HfZrPtN (P-6m2) | HSE | calculated Eg 0.00 eV
CaAgBiO4 (I-4) | B1WC (remark: doubtful: it relaxed to a cell whose proportions differ from the given one's by over 8%) | calculated Eg 1.73 eV
Ti4NiAg (P4/mmm), at the lattice parameters of Ti4NiCu | HSE | calculated Eg 0.00 eV
Be2PbZnTe4 (P3m1), at the lattice parameters of Be2HgZnTe4 | r2SCAN+D3(BJ) | calculated Eg 0.64 eV